Computed values

When a surface Ga atom (bonded to 3 N, and to C of the adsorbate; 0.2 Å above the adsorbate-free surface's top heavy atom) beside reacted SiMe3Cl (split into C2H6ClSi (on Ga and N) and CH3 (on Ga)) on clean GaN(101̄0) slab (coverage 1.01 per nm²) is calculated with HSE06 ΔSCF on r2SCAN+rVV10 geometries (remark: its lab check passed, but had no case like this; its calibration, in a metal, may not carry over; other products may be lower), the BE(Ga 2p3/2) relative to E_vac of the surface prior to adsorption (single-line experimental calibration) is 1121.92 eV.
We ran HSE06 ΔSCF on r2SCAN+rVV10 geometries on a Ga atom (bonded to 3 Cl, and to N of the surface) of intact adsorbed GaCl3 on NH₂- and NH-covered beta-phase Si₃N₄(0001) (6.0 and 6.0 per nm², respectively) (coverage 0.67 per nm²) (remark: its lab check passed, but had no case like this; its calibration, in a metal, may not carry over) and found that its BE(Ga 2p3/2) relative to E_vac of the surface prior to adsorption (single-line experimental calibration) is 1122.52 eV.
When a Ga atom (in Cl2Ga; bonded to 2 Cl, and to 2 Ni of the surface) of reacted GaCl3 (split into Cl2Ga (on Al and Ni) and Cl (on Al and Ni)) on clean NiAl(110) slab (coverage 1.08 per nm²) is calculated with PBEsol ΔSCF on r2SCAN+rVV10 geometries (remark: its lab check passed, but had no case like this; its calibration, in a metal, may not carry over; other products may be lower), the Ga 2p3/2 core-level binding energy (CLBE, Fermi-level reference, aligned to one measured peak) is 1117.10 eV.
We ran r2SCAN ΔSCF on r2SCAN+rVV10 geometries on a surface Ga atom (bonded to 5 O; 4.4 Å below the adsorbate-free surface's top heavy atom) beside intact adsorbed Si2Cl6 on a-InGaZnO₄ (6.9 OH/nm²) (coverage 0.86 per nm²) (remark: its lab check passed, but had no case like this; one small patch, and a learned potential made the glass; the surface is metastable, as it has a lower form; its calibration, in a metal, may not carry over; at best metastable, as a reacted form is lower; a bond of the surface opens) and found that its BE(Ga 2p3/2) relative to E_vac of the surface prior to adsorption (single-line experimental calibration) is 1121.67 eV.
We ran PBEsol ΔSCF on r2SCAN+rVV10 geometries on a Ga atom (in Cl2Ga; bonded to 2 Cl, and to 2 Si of the surface) of reacted GaCl3 (split into Cl2Ga (on Ni and Si) and Cl (on Si)) on clean NiSi(010) (Pnma setting, b the shortest axis) (coverage 0.89 per nm²) (remark: its lab check passed, but had no case like this; the thin slab distorts; the surface is metastable, as it has a lower form; its calibration, in a metal, may not carry over; other products may be lower) and found that its Ga 2p3/2 core-level binding energy (CLBE, Fermi-level reference, aligned to one measured peak) is 1116.39 eV.
When a Ga atom (bonded to O and 2 C) of gaseous isopropoxodimethylgallium (GaMe2(OiPr)) (isolated molecule) is calculated with HSE06 ΔSCF on r2SCAN+rVV10 geometries (remark: its lab check passed, but lacked some of these elements; its calibration, in a metal, may not carry over), the Ga 2p3/2 BE (vs. E_vac, one-point calibration to experiment) is 1123.36 eV.
When a Ga atom (bonded to 3 Cl, and to Ir of the surface) of intact adsorbed GaCl3 on bare Ir(111) (coverage 0.98 per nm²) is calculated with r2SCAN ΔSCF on r2SCAN+rVV10 geometries (remark: its lab check passed, but had no case like this; its calibration, in a metal, may not carry over; at best metastable, as a reacted form is lower), the Ga 2p3/2 core-level binding energy (CLBE, Fermi-level reference, aligned to one measured peak) is 1116.79 eV.
When a surface Ga atom (bonded to 5 O; 1.7 Å below the adsorbate-free surface's top heavy atom) beside the adsorbed product of the step HfCl4 → HfCl3* + Cl* on bare (010) β-Ga₂O₃ (coverage 0.73 per nm²) is calculated with PBEsol ΔSCF on r2SCAN+rVV10 geometries (remark: its lab check passed, but had no case like this; the surface is metastable, as it has a lower form; its calibration, in a metal, may not carry over; the product may have lower forms), the BE(Ga 2p3/2) relative to E_vac of the surface prior to adsorption (single-line experimental calibration) is 1123.64 eV.